monoclinic Sn6Te3SeS2 [C2/m, no. 12]
functional: r2SCAN+rVV10
formation energy: -0.34 eV atom⁻¹